According to DFT-r2SCAN, the Mössbauer signal from 121Sb nuclei in Sc6SbP2S3 [C2/m] has an isomer shift against InSb (Sb) of 1.39 mm/s, a quadrupole coupling (Sb) of -1.21 mm/s, a field gradient Vzz (Sb) of 2.76 ×10²¹ V/m² and a field gradient's asymmetry (Sb) of 0.32.
At the r2SCAN+rVV10 shifted to the HSE06 gap level, In2Ca3Sb4 [Pnnm] shows a refractive index at 589 nm (along a) of 4.64, a refractive index at 589 nm (along b) of 4.59 and a refractive index at 589 nm (along c) of 4.24.
At the DFT-r2SCAN level, ZnRu2Sb [Fm-3m] shows a bulk modulus of 211 GPa.
At the DFT-r2SCAN level, ReEuO4 [Cmcm] shows a states at Fermi level with spin-orbit coupling of 0.83 per eV per atom.
At the DFT-r2SCAN level, BiPd3P [Pnma] shows a permittivity at 633 nm (ε1) of -7.3 and a permittivity at 633 nm (ε2) of 20.
At the r2SCAN+U level, Ir4Cu3O12 [Im-3] shows a unscreened plasma energy of free electrons of 2.03 eV, a sunlight absorbed by an opaque piece of 64 %, a daylight through a 10 nm film of 64 % and a mean interband ε2 from 800 to 2500 nm of 11.
According to DFT-r2SCAN, Pd3WTi4 [P4/mmm] has a volume of 15.8 Å³/atom.
At the DFT-r2SCAN level, AlMg2La3 [P-3m1] shows a formation energy of -0.21 eV/atom.